First-principles data

## BaF2 in P-3m1
r2SCAN+rVV10 results
energy of formation: -3.99 eV/atom
observed: BaF2 (Fm-3m): formation enthalpy = -1207.1 kJ/mol (298 K)

## LiCuAl2 in Cmmm
DFT (r2SCAN) results
energy of formation: -0.20 eV/atom

## ScZrTe2 in P-6m2
DFT (PBEsol) results
energy of formation: -1.07 eV/atom

## orthorhombic K2Sn2O3 in Pmmn, no. 59
DFT (r2SCAN) results
energy of formation: -1.59 eV/atom

## hexagonal TiPtAl in P63/mmc, no. 194
DFT (r2SCAN) results
energy of formation: -0.98 eV/atom

## monoclinic rubidium dimolybdate in P21/c, no. 14
r2SCAN+rVV10 results
energy of formation: -2.27 eV/atom

## rhombohedral Zr7B10N2 in R-3m, no. 166
DFT (r2SCAN) results
energy of formation: -1.24 eV/atom

## LiMg4InSn in P4/mmm
DFT (PBEsol) results
energy of formation: -0.17 eV/atom

## monoclinic yttrium nickelate in C2/m, no. 12
r2SCAN+U results
energy of formation: -2.46 eV/atom

## rhombohedral MgBiPo in R-3m, no. 166
r2SCAN+rVV10 results
energy of formation: -0.43 eV/atom

## monoclinic CsTlTi2O5 in Cm, no. 8
DFT (r2SCAN) results
energy of formation: -2.68 eV/atom

## monoclinic LiBeN in P21/c, no. 14
r2SCAN+rVV10 results
energy of formation: -1.02 eV/atom

## hexagonal ScZrBe2C2 in P-6m2, no. 187
DFT (r2SCAN) results
energy of formation: -0.61 eV/atom

## tetragonal BaCu2Se2 in I4/mmm, no. 139
DFT (r2SCAN) results
energy of formation: -1.02 eV/atom

## Ba2PbWO6 in R-3
DFT (r2SCAN) results
energy of formation: -2.55 eV/atom

## tetragonal LaRh2P2 in P4/nmm, no. 129
DFT (r2SCAN) results
energy of formation: -1.23 eV/atom

## trigonal CaGe2Br6 in P-31m, no. 162
r2SCAN+rVV10 results
energy of formation: -1.10 eV/atom

## K3InF6 in R-3
DFT (r2SCAN) results
energy of formation: -2.99 eV/atom

## orthorhombic ThRhSb in Pnma, no. 62
r2SCAN+rVV10 results
energy of formation: -1.08 eV/atom

## TaP2 in C2/m
r2SCAN+rVV10 results
energy of formation: -0.77 eV/atom

## monoclinic ZnTeO4 in P2/c, no. 13
hybrid DFT (HSE06) results
energy of formation: -1.12 eV/atom

## hexagonal Rb3Bi in P63/mmc, no. 194
hybrid DFT (HSE06) results
energy of formation: -0.39 eV/atom

## LuCu2Be2 in I4/mmm
DFT (PBEsol) results
energy of formation: -0.12 eV/atom

## rhombohedral KHf3N4 in R3m, no. 160
DFT (r2SCAN) results
energy of formation: -1.59 eV/atom